harmonic transition-state theory on r²SCAN+rVV10//rev-vdW-DF2 run on surface reaction AlH(CH3)_ads → AlH_ads + CH3_ads at the Al-terminated (001) surface of θ-CuAl2 (remark: the same calculation in rev-vdW-DF2 missed its lab check on barriers) finished: log10 k_f(200 °C) in s⁻¹ = 7.5, log10 k_f(300 °C) in s⁻¹ = 8.3, log10 k_f(400 °C) in s⁻¹ = 8.8, log10 of the reverse rate constant in s⁻¹ at 300 °C, per site at unit coverages = 9.7
harmonic transition-state theory on r²SCAN+rVV10//rev-vdW-DF2 run on elementary step *NiI → *Ni + *I on the Si-terminated (111) surface of NiSi2 (remark: the same calculation in rev-vdW-DF2 missed its lab check on barriers) finished: log10 k_f(200 °C) in s⁻¹ = 6.0, log10 k_f(300 °C) in s⁻¹ = 7.0, log10 k_f(400 °C) in s⁻¹ = 7.8, log10 of the reverse rate constant in s⁻¹ at 300 °C, per site at unit coverages = 7.4
harmonic transition-state theory on rev-vdW-DF2 run on dissociation of adsorbed Hf(CH3)2 into adsorbed Hf(CH2)(CH3) and H on the Hf/N-terminated HfN(100) surface (remark: this method missed its lab check on barriers; the program warned about an electronic state; the barrier may be too low, as DFT didn't follow the whole path) finished: log10 k_f(200 °C) in s⁻¹ = 6.4, log10 k_f(300 °C) in s⁻¹ = 7.6, log10 k_f(400 °C) in s⁻¹ = 8.4, log10 of the reverse rate constant in s⁻¹ at 300 °C, per site at unit coverages = 7.2
harmonic transition-state theory on optB88-vdW//rev-vdW-DF2 run on the reaction Al(C2H5)2F* → Al(C2H5)2* + F* on Al-terminated Al3Ti(110) (remark: the same calculation in rev-vdW-DF2 missed its lab check on barriers) finished: log10 k_f(200 °C) in s⁻¹ = 7.2, log10 k_f(300 °C) in s⁻¹ = 8.2, log10 k_f(400 °C) in s⁻¹ = 8.9, log10 of the reverse rate constant in s⁻¹ at 300 °C, per site at unit coverages = 10.4, log10 of the reactive sticking probability at 300 °C = 0.0